Simulation summary

Formula & System & Method & Remark & Result \\
\hline
hydroxylated monoclinic HfO$_2$ (-111) facet with 2.3 terminal OH and 2.3 μ-OH groups per nm² & C atom (bonded to 2 H, and to O and Hf of the surface) of intact adsorbed CH2, coverage 0.76 × 10¹⁴ cm⁻² & PBEsol ΔSCF on r2SCAN+rVV10 geometries & not checked against measurements; at best metastable, as a reacted form is lower; a bond of the surface opens & C 1s binding energy shift relative to C bonded to 4 H in gas-phase CH$_4$ -1.49 eV \\
amorphous SiO$_2$ surface with OH at an areal density of 4.1 nm⁻² & C atom (in C3H9HfNO; bonded to 3 H and N) of the adsorbed product of the step (O)2Hf(NEtMe)2* + H2O → (O)2Hf(NEtMe)(OH)* + HNEtMe (earlier: Hf(NEtMe)4 binds at O-H and loses NEtMe as HNEtMe, then the grafted group loses NEtMe as HNEtMe to another O-H), coverage 0.69 × 10¹⁴ cm⁻² & r2SCAN ΔSCF on r2SCAN+rVV10 geometries & not checked against measurements; one small patch, and a learned potential made the glass; the surface is metastable, as it has a lower form; the product may have lower forms & C 1s core-level shift (CLS) vs. C bonded to 3 H and N in gas-phase TEMAH, averaged over 4 such atoms 0.16 eV; initial-state part of the C 1s shift relative to C bonded to 3 H and N in gaseous Hf(NEtMe)4, a mean over 4 such atoms 0.59 eV; ΔBE_final(C 1s) vs. gas-phase TEMAHf, C with 3 H and N neighbours, mean over 4 such atoms -0.43 eV \\
uncovered (0001) face of ruthenium & C atom (in C6H6N; bonded to H and 2 C, and to Ru of the surface; C-C 1.43 to 1.44 Å, C-surface Ru 2.49 Å; one of 2 alike) of the adsorbed product of the step aniline → NHPh* + H* (aniline dissociates at a bond to H), coverage 0.99 × 10¹⁴ cm⁻² & RPBE ΔSCF on r2SCAN+rVV10 geometries & not checked against measurements; the product may have lower forms & core-level C 1s binding-energy shift (relative to C bonded to H and 2 C in gaseous aniline, C-C 1.39 to 1.40 Å, after adding the adsorbate-free surface's work function) -0.40 eV \\
uncovered (110) face of copper & C atom (in C6H5CoO; bonded to H, 2 C and Co; one of 3 alike) of the adsorbed product of the step CoCp(CO)2 → Co(C5H5)(CO)* + CO*, coverage 0.93 × 10¹⁴ cm⁻² & PBEsol ΔSCF on r2SCAN+rVV10 geometries & not checked against measurements; the product may have lower forms & core-level C 1s binding-energy shift (relative to C bonded to H, 2 C and Co in gaseous CoCp(CO)2, after adding the adsorbate-free surface's work function) -1.83 eV \\
bare, unpassivated (111) Cu$_2$O & C atom (bonded to H and 2 C; one of 3 alike) of intact adsorbed pyridine, coverage 0.81 × 10¹⁴ cm⁻² & PBEsol ΔSCF on r2SCAN+rVV10 geometries & not checked against measurements; another termination may be more stable; the surface is metastable, as it has a lower form; includes a rearrangement of the slab; less sure, as electrons probably drifted into a level that the hole pulls down & core-level C 1s binding-energy shift relative to C bonded to H and 2 C in gaseous pyridine, a mean over 3 such atoms -0.09 eV \\
amorphous Al$_2$O$_3$ surface with OH at an areal density of 7.2 nm⁻² & C atom (in C12H33N4Zr; bonded to 2 H, N and C; one of 4 alike) of reacted Zr(NEtMe)4 (turned into C12H33N4Zr (with H from the slab, on O)), coverage 0.45 × 10¹⁴ cm⁻² & HSE06 ΔSCF on r2SCAN+rVV10 geometries & not checked against measurements; one small patch, and a learned potential made the glass; the surface is metastable, as it has a lower form; other products may be lower & C 1s core-level shift (CLS) vs. gas-phase TEMAZ C bonded to 2 H, N and C 0.03 eV \\
bare RuAl(110) & C atom (bonded to 3 H and Pt, and to Ru of the surface) of intact adsorbed Pt(MeCp)Me3, coverage 1.00 per nm² & RPBE ΔSCF on r2SCAN+rVV10 geometries & not checked against measurements; partly dissociated, with a bond stretched by over 18%; at best metastable, as a reacted form is lower & C 1s binding energy plus the adsorbate-free surface's work function, minus the 1s binding energy of C bonded to 3 H and Pt in gas-phase Pt(MeCp)Me3 -0.98 eV \\
4H-SiC & silicon-site vanadium complexed with a silicon-on-carbon antisite, 4H polytype, charge +3, on the C site with 4 Si at 1.88 to 1.90 Å, atom: C with 4 Si at 1.92 to 1.99 Å and 1 V at 2.08 Å, 2.1 Å from the defect & PBEsol ΔSCF on r2SCAN geometries & such values missed their lab check & C 1s core-level shift relative to the same site in the perfect crystal 1.84 eV; C 1s XPS chemical shift vs. the mean of all carbon sites in the defect-free crystal 1.82 eV \\